Computed values

crystal & space group & system & theory & remark & formation energy [eV] \\
\hline
Ta2W3MoN6 & P3m1 & neutral Mo vacancy, 48-atom cell, from the pure elements & PET-OMat-S (machine-learned potential) & - & 1.32 \\
Cd2Zn2SeTe3 & Pm & neutral Cd-on-Zn antisite (next to 1 Se and 3 Te), 32-atom cell, from the pure elements & r²SCAN+D4 & - & 0.10 \\
ScGa2AlN4 & Cmmm, orthorhombic & neutral Al vacancy, 32-atom cell, chemical potentials of the pure elements & HSE06 & doubtful: it includes the strain energy of another functional's geometry & 10.20 \\
BeO & P63/m, hexagonal & neutral O vacancy, beryllium-rich, 36 atoms/cell & r²SCAN & - & 1.87 \\